Calculations on a niobium-for-cerium substitution (NbCe) in ceria (CeO2) [Fm-3m] (on 1 of 8 sublattice sites) with DFT-PBEsol yield a substitution energy of 2.77 eV.
Calculations on Ag substituting for Ru (site 3 of 3) in MgY6Ru5 [C2/m] (1 in 10) with MACE-MPA-0 (machine-learned potential) yield a substitution energy of -0.33 eV.
Calculations on Be substituting for Ag in chalcopyrite AgInSe2 [I-42d] (1 in 8) with DFT-r2SCAN yield a substitution energy of 0.13 eV.
Calculations on an indium-for-chromium substitution (InCr) in L12 CrPt3 (on 1 of 8 sublattice sites) with r2SCAN+rVV10 yield a substitution energy of -0.27 eV.
Calculations on a hafnium-for-tantalum substitution (HfTa) (11-fold site) in TaRuB [Pmma] (on 1 of 12 sublattice sites) with r2SCAN+SOC yield a substitution energy of -0.83 eV.
With DFT-r2SCAN, we obtain for a nickel-for-cobalt substitution (NiCo) in ZrIrCo4 [F-43m] (on 1 of 16 sublattice sites) (remark: doubtful: it includes the strain energy of another functional's geometry) a substitution energy of -0.01 eV.
With MS-B86bl, we obtain for Ag substituting for Hg (site 2 of 3) in Hg3Zn2Se5 [Cm] (1 in 9) (remark: doubtful: it includes the strain energy of another functional's geometry) a substitution energy of 0.63 eV.
With DFT-HSE06, we obtain for an arsenic-for-silicon substitution (AsSi) in CaRhSi [P4/nmm] (on 1 of 8 sublattice sites) a substitution energy of -0.25 eV.
With SOGGA11, we obtain for a lead-for-ruthenium substitution (Pb_{Ru}) in CsCl-type VRu (on 1 of 16 sublattice sites) (remark: doubtful: it includes the strain energy of another functional's geometry) a substitution energy of 2.53 eV.
Calculations on a scandium-for-titanium substitution (ScTi) in 1T-TiTe2 [P-3m1] (on 1 of 9 sublattice sites) with HSE06+D3(BJ) (remark: doubtful: it includes the strain energy of another functional's geometry) yield a substitution energy of -1.06 eV.
With DFT-HSE06, we obtain for Cd substituting for B in CsBC4N4 [C2/c] (1 in 4) (remark: doubtful: the cell isn't fully relaxed) a substitution energy of 5.61 eV.
With PET-OMat-S (machine-learned potential), we obtain for an arsenic-for-phosphorus substitution (AsP) (5-fold site) in La2Ir2Pt2P3 [I-4m2] (on 1 of 12 sublattice sites) a substitution energy of 0.68 eV.
Calculations on a zirconium-for-tantalum substitution (ZrTa) in Ti3TaC2N2 [R-3m] (on 1 of 4 sublattice sites) with PET-MAD-S 1.6 (machine-learned potential) yield a substitution energy of -0.26 eV.
Calculations on a strontium-for-scandium substitution (SrSc) in Sc4C3 [I-43d] (on 1 of 16 sublattice sites) with optPBE-vdW yield a substitution energy of 3.34 eV.
With rVV10, we obtain for P substituting for S in 2H-TaS2 [P63/mmc] (1 in 16) (remark: doubtful: the cells may differ in a second way, such as a distortion that only some of them made, so their differences needn't come from the stated change) a substitution energy of 1.95 eV.
Calculations on a germanium-for-arsenic substitution (GeAs) (site 3 of 4) in In3GaP2As2 [R3m] (on 1 of 12 sublattice sites) with DFT-HSE06 yield a substitution energy of 1.63 eV.
Calculations on Mn substituting for Mg (site 6 of 6) in Mg4YCu [Cmmm] (1 in 32) with PET-OMat-S (machine-learned potential) yield a substitution energy of 0.84 eV.
With DFT-PBEsol, we obtain for an arsenic-for-rhodium substitution (AsRh) in WRh3 [P6_3/mmc] (on 1 of 18 sublattice sites) a substitution energy of 1.25 eV.
Calculations on a calcium-for-lanthanum substitution (CaLa) in La2Cu2O5 [Pbam] (on 1 of 8 sublattice sites) with DFT-HSE06 (remark: doubtful: it includes the strain energy of another functional's geometry) yield a substitution energy of 2.12 eV.
With DFT-PBEsol, we obtain for a sulfur-for-selenium substitution (SSe) (next to 2 Ti and 1 Zr) in a sheet of HfZrTi2Se8 (on 1 of 32 sublattice sites) a substitution energy of -0.36 eV.
With r2SCAN+SOC, we obtain for a rubidium-for-barium substitution (RbBa) in BaAg2Sn2 [I4/mmm] (on 1 of 5 sublattice sites) (remark: doubtful: it includes the strain energy of another functional's geometry) a substitution energy of 1.90 eV.
Calculations on a molybdenum-for-tin substitution (MoSn) in SnSb2Te4 [R-3m] (on 1 of 4 sublattice sites) with DFT-r2SCAN (remark: doubtful: it includes the strain energy of another functional's geometry) yield a substitution energy of 1.59 eV.
With DFT (LDA), we obtain for Pb substituting for In in La4InTe3 [I4/mmm] (1 in 4) (remark: doubtful: it includes the strain energy of another functional's geometry) a substitution energy of -0.53 eV.
With DFT-HSE06, we obtain for Au substituting for Pd (site 3 of 3) in Pd5In6 [C2/m] (1 in 15) (remark: doubtful: it includes the strain energy of another functional's geometry) a substitution energy of 1.23 eV.